First-principles data

Ta4SiC2 [#63] by r2SCAN (remark: metallic, and in good metals electrons carry most of the heat) => electronic thermal conductivity from the Wiedemann–Franz law at room temperature 13 W/(m·K), bulk/shear modulus ratio 2.10, longitudinal wave speed cL 5.62 km/s, sound velocity vT (shear mode) 3.03 km/s, Debye-averaged speed of sound 3.38 km/s, ΘD 424 K, minimum lattice thermal conductivity 1.2 W/(m·K)
Ba3Co(CN)3 [#176] by r2SCAN => calculated smallest direct gap 1.37 eV